AlGa₂InO₆ (Cm, No. 8), [001] axis strained uniaxially by +1%
functional: DFT-PBE
longest distance from Ga to its first shell of neighbours: 1.917 Å
mean transverse strain: -0.339 %

In2Ga2SeTe3 (Fmm2), -0.75% biaxial strain in the (001) plane
functional: DFT (LDA)
longest distance from Ga to its first shell of neighbours: 2.637 Å
strain normal to the (001) plane: 0.552 %

AlGaInSb₃ (Imm2, No. 44)
functional: DFT-PBEsol
longest distance from Ga to its first shell of neighbours: 2.675 Å

AlGaN₅ScY₂ (Cm, No. 8), [100] axis strained uniaxially by -0.75%
functional: DFT-PBEsol
longest distance from Ga to its first shell of neighbours: 2.203 Å
mean transverse strain: 0.187 %

Ag₅CuGaSn (Pmm2, No. 25)
functional: DFT-PBE
longest distance from Ga to its first shell of neighbours: 2.987 Å

As₅Ga₆P (Cm, No. 8), under biaxial strain of -2.25% in the (001) plane
functional: DFT-PBE
longest distance from Ga to its first shell of neighbours: 2.486 Å
strain normal to the (001) plane: 0.970 %

Al₂GaInO₆ (Cm, No. 8), [100] axis strained uniaxially by -2%
functional: DFT-PBE
longest distance from Ga to its first shell of neighbours: 1.952 Å
mean transverse strain: 0.610 %

ordered Ga₀.₁₂₅Al₀.₈₇₅N (Pmm2, No. 25)
functional: DFT-PBEsol
longest distance from Ga to its first shell of neighbours: 1.947 Å

Ga2AlN3 (Cm), +1.5% biaxial strain in the (100) plane
functional: DFT-PBEsol
longest distance from Ga to its first shell of neighbours: 1.976 Å
strain normal to the (100) plane: -1.110 %

AlGa₆N₇ (C2/m, No. 12), under biaxial strain of -0.5% in the (100) plane
functional: DFT-PBE
longest distance from Ga to its first shell of neighbours: 2.173 Å
strain normal to the (100) plane: 0.435 %

Al₂GaN₃ (Cm, No. 8), under biaxial strain of +2.4% in the (001) plane
functional: DFT-PBE
longest distance from Ga to its first shell of neighbours: 2.005 Å
strain normal to the (001) plane: -1.665 %

beta-Ga₂O₃ (C2/m, No. 12), [010] axis strained uniaxially by +2%
functional: DFT-PBE
longest distance from Ga to its first shell of neighbours: 2.139 Å
mean transverse strain: -0.540 %

ordered In₀.₅Ga₁.₅O₃ (Cm, No. 8), under biaxial strain of -1.6% in the (100) plane
functional: DFT-PBEsol
longest distance from Ga to its first shell of neighbours: 2.094 Å
strain normal to the (100) plane: 0.083 %

In2Ga3P2As3 (Imm2), at 2 GPa
functional: DFT-PBEsol
longest distance from Ga to its first shell of neighbours: 2.441 Å
change in volume: -2.713 %

As₆Ga₈PSb (Pmm2, No. 25), under biaxial strain of -1% in the (001) plane
functional: DFT-PBEsol
longest distance from Ga to its first shell of neighbours: 2.580 Å
strain normal to the (001) plane: 0.900 %

InGaAl2N4 (Cm), +1.5% uniaxial strain along [001]
functional: DFT-PBE
longest distance from Ga to its first shell of neighbours: 2.064 Å
mean transverse strain: -0.372 %

ordered Ga₀.₅Al₀.₅N (Cm, No. 8), under biaxial strain of -2% in the (010) plane
functional: DFT-PBE
longest distance from Ga to its first shell of neighbours: 1.954 Å
strain normal to the (010) plane: 1.323 %

AuGaIn₂P₄ (Pmm2, No. 25), under biaxial strain of +1.2% in the (100) plane
functional: DFT-PBEsol
longest distance from Ga to its first shell of neighbours: 2.394 Å
strain normal to the (100) plane: -0.945 %

ordered In₀.₄Ga₀.₆As (C2, No. 5), [100] axis strained uniaxially by -3.6%
functional: DFT-PBEsol
longest distance from Ga to its first shell of neighbours: 2.464 Å
mean transverse strain: 1.155 %

GaAl7P8 (Pm), -1% uniaxial strain along [010]
functional: DFT-r2SCAN
longest distance from Ga to its first shell of neighbours: 2.374 Å
mean transverse strain: 0.239 %

In4Ga2As3Sb3 (Amm2)
functional: DFT-PBEsol
longest distance from Ga to its first shell of neighbours: 2.924 Å

ordered In₀.₅Ga₀.₅N (Cm, No. 8), [001] axis strained uniaxially by +1%
functional: DFT-PBEsol
longest distance from Ga to its first shell of neighbours: 2.003 Å
mean transverse strain: -0.316 %

ordered In₀.₅Ga₀.₅Te (I222, No. 23), under biaxial strain of +1% in the (010) plane
functional: DFT-PBE
longest distance from Ga to its first shell of neighbours: 3.690 Å
strain normal to the (010) plane: -0.830 %

Cu2InGaO4 (C2/m), +2% uniaxial strain along [001]
functional: DFT-r2SCAN
longest distance from Ga to its first shell of neighbours: 2.030 Å
mean transverse strain: -0.488 %